(11-20) CoPdGe$_2$Si$_2$ surface [R3m, No. 160], 7.9 Å film; DFT-r2SCAN; E$_{vac}$ − E$_F$ 4.89 eV
(101) MnCo$_4$ surface [I4/m, No. 87], 8.7 Å film; DFT-HSE06; E$_{vac}$ − E$_F$ 3.93 eV